crystal & symmetry & theory & direction-averaged hole mass mh (harmonic mean) [mₑ] \\
\hline
Sr2PI & P-3m1 & TASK & 1.282 \\